Calculated properties

Crystal, System, Theory, Result
post-reaction complex for the gas-phase silyl transfer Ti(CH3)Cl3 + SiH2Cl2 → Ti(SiHCl2)(CH3)Cl2 + HCl, spin singlet, ωB97X-D3(BJ), entropy at 298 K and 1 bar relative to the separated reactants -158.6 J/(mol K); C-Si distance (additional bond between the two reactants) 2.62 Å; C-Si Mayer bond order (additional bond between the two reactants) 0.15; total Hirshfeld charge on the first reactant's atoms -0.03 e
the product complex of the gas-phase ligand exchange GaF3 + SiH(CH3)3 → GaHF2 + SiF(CH3)3, singlet, ωB97X-D3(BJ), entropy at 298 K and 1 bar relative to the separated reactants -142.5 J/(mol K); total Hirshfeld charge on the first reactant's atoms -0.23 e
product complex of the gas-phase abstraction Cu(P(CH3)3)(acac) + O → Cu(P(CH2)(CH3)2)(acac) + OH, triplet; acac: acetylacetonate, ωB97X-D3(BJ), entropy at 298 K and 1 bar relative to the separated reactants -120.0 J/(mol K); Cu-O distance (additional bond between the two reactants) 1.86 Å; Cu-O Mayer bond order (additional bond between the two reactants) 0.87; total Hirshfeld charge on the first reactant's atoms 0.50 e; net spin population on the first reactant's atoms 1.85
the reactant complex of the gas-phase insertion Ta(CH3)3Cl2 + SiHCl → Ta(SiHClCH3)(CH3)2Cl2, singlet, ωB97X-D3(BJ), entropy at 298 K and 1 bar relative to the separated reactants -176.1 J/(mol K); Ta-H distance (additional bond between the two reactants) 1.97 Å; Ta-H Mayer bond order (additional bond between the two reactants) 0.35; Cl-Si distance (additional bond between the two reactants) 2.29 Å; Cl-Si Mayer bond order (additional bond between the two reactants) 0.69; total Hirshfeld charge on the first reactant's atoms 0.08 e
reactant complex of the gas-phase protolysis Ir(acac)(cod) + HCOOH → Ir(HCOO)(cod) + Hacac, "singlet; Hacac: acetylacetone (enol), acac: acetylacetonate, cod: 1,5-cyclooctadiene", ωB97X-D3(BJ), entropy at 298 K and 1 bar relative to the separated reactants -158.6 J/(mol K); total Hirshfeld charge on the first reactant's atoms 0.10 e
encounter complex in the gas-phase protolytic reaction of Sc(NH2)Br2 with NH3 yielding Sc(NH2)2Br and HBr, spin singlet, ωB97X-D3(BJ), entropy at 298 K and 1 bar relative to the separated reactants -127.3 J/(mol K); total Hirshfeld charge on the first reactant's atoms -0.29 e
intermediate of the gas-phase ligand exchange Ru(CH2CHCH2)2(cod) + BH3 → RuH(CH2CHCH2)(cod) + BH2CH2CHCH2, "singlet, with both the old and the new bonds; cod: 1,5-cyclooctadiene", ωB97X-D3(BJ), entropy at 298 K and 1 bar relative to the separated reactants -141.4 J/(mol K); Ru-B distance (additional bond between the two reactants) 2.78 Å; Ru-B Mayer bond order (additional bond between the two reactants) 0.13; total Hirshfeld charge on the first reactant's atoms 0.29 e
the reactant complex of the gas-phase oxidative addition Ir(hfac)(CO) + HCl → IrH(hfac)Cl(CO), singlet; hfac: hexafluoroacetylacetonate, ωB97X-D3(BJ), entropy at 298 K and 1 bar relative to the separated reactants -134.2 J/(mol K); total Hirshfeld charge on the first reactant's atoms -0.27 e
product complex of the gas-phase ligand exchange Ru(acac)2(CO)2 + Al(CH3)2Cl → Ru(acac)Cl(CO)2 + Al(acac)(CH3)2, singlet; acac: acetylacetonate, ωB97X-D3(BJ), entropy at 298 K and 1 bar relative to the separated reactants -217.5 J/(mol K); O-Al distance (additional bond between the two reactants) 2.09 Å; O-Al Mayer bond order (additional bond between the two reactants) 0.28; total Hirshfeld charge on the first reactant's atoms 0.44 e
product complex for MoO2Br2 + Si(NH2)3 → MoOBr2 + Si(O)(NH2)3 in the gas phase, "doublet; second reactant: a molecular model of a K centre, which is a threefold Si with an unpaired electron; surface modeled: silicon nitride", ωB97X-D3(BJ), entropy at 298 K and 1 bar relative to the separated reactants -195.0 J/(mol K); Mo-N distance (additional bond between the two reactants) 2.24 Å; Mo-N Mayer bond order (additional bond between the two reactants) 0.50; total Hirshfeld charge on the first reactant's atoms -0.43 e; net spin population on the first reactant's atoms 0.98
reactant complex of the gas-phase abstraction Cu(Me-amd) + CH3 → Cu(CH3NC(CH2)NCH3) + CH4, "doublet; Me-amd: N,N'-dimethylacetamidinate", ωB97X-D3(BJ), entropy at 298 K and 1 bar relative to the separated reactants -146.3 J/(mol K); Cu-C distance (additional bond between the two reactants) 1.92 Å; Cu-C Mayer bond order (additional bond between the two reactants) 1.02; total Hirshfeld charge on the first reactant's atoms 0.32 e; net spin population on the first reactant's atoms 0.92
reactant complex of the gas-phase abstraction Pt(CH3)2(cod) + NH2 → Pt(CH2)(CH3)(cod) + NH3, "doublet; cod: 1,5-cyclooctadiene", ωB97X-D3(BJ), entropy at 298 K and 1 bar relative to the separated reactants -142.2 J/(mol K); Pt-N distance (additional bond between the two reactants) 2.23 Å; Pt-N Mayer bond order (additional bond between the two reactants) 0.71; total Hirshfeld charge on the first reactant's atoms 0.18 e; net spin population on the first reactant's atoms 0.56
reactant complex of the gas-phase ligand exchange PtH(MeCp)(CH3)2 + AlH3 → PtH2(MeCp)(CH3) + AlH2(CH3), spin singlet, ωB97X-D3(BJ), entropy at 298 K and 1 bar relative to the separated reactants -163.3 J/(mol K); Pt-Al distance (additional bond between the two reactants) 2.77 Å; Pt-Al Mayer bond order (additional bond between the two reactants) 0.32; H-Al distance (additional bond between the two reactants) 2.03 Å; H-Al Mayer bond order (additional bond between the two reactants) 0.19; total Hirshfeld charge on the first reactant's atoms 0.35 e